Simulation summary

We ran r2SCAN on Ag$_{3}$BaP (space group No. 143) and found that its formation energy from the elements is -0.46 eV atom⁻¹.

We ran r2SCAN on LiN$_{4}$Sc$_{2}$V (space group No. 14) (non-spin-polarized) and found that its density ρ is 4.14 g cm⁻³ and its cohesive energy is 5.72 eV atom⁻¹.

We ran r2SCAN on the BiNb$_{6}$Sb (1 1 0) surface (space group No. 69) and found that its E$_{surf}$ is 1.36 J/m².

We ran r2SCAN on Sr2AlSbO5 (space group Pca21) and found that its magnetization M is 0.00 Bohr magnetons per atom.

We ran r2SCAN on Mo$_{2}$O$_{5}$Zn (space group No. 14) and found that its computed band gap is 0.00 eV.

We ran r2SCAN on the Ru$_{2}$ScSi$_{2}$Sm (0 1 1) surface (space group No. 31) and found that its E$_{surf}$ is 1.27 J/m².

When CaF$_{2}$P$_{2}$Pt$_{3}$ (space group No. 12) is calculated with r2SCAN, the formation energy from the elements is -1.81 eV atom⁻¹.

When CuLa$_{2}$O$_{5}$Sr (space group No. 127) is calculated with r2SCAN, the computed minimum direct band gap is 1.68 eV.

When BaHfNi$_{2}$O$_{6}$ (space group No. 5) is calculated with r2SCAN+U, the density ρ is 6.06 g cm⁻³ and the formation energy ΔE$_{cp}$ relative to the most competing phases is 142 meV atom⁻¹.

We ran r2SCAN on L11 AgPt (space group No. 166) and found that its density ρ is 15.70 g cm⁻³, its cohesive energy is 4.36 eV atom⁻¹ and its electronic DOS g(E$_{F}$) is 0.385 per eV per atom.

When Au$_{4}$ClP (space group No. 166) is calculated with r2SCAN+rVV10, the formation energy from the elements is 0.06 eV atom⁻¹.

When AuGeSe$_{3}$ (space group No. 2) is calculated with r2SCAN+rVV10, the computed minimum direct band gap is 1.34 eV.